Calculated properties

Experimentally, MgAl2O4 (Fd-3m) has a formation enthalpy of -549.5 kcal/mol (spinel, 298.15 K, activity-corrected Al-Mg melt equilibrium). When MgAl2O4 spinel in Fd-3m is calculated with SCAN, the formation energy is -3.31 eV per atom.